First-principles data

monoclinic Ga2 Ge3 In1 La3 Y3 (space group C2, no. 5), (001) plane strained biaxially by -3%
functional: HSE06
atomic volume: 25.1 Å³/atom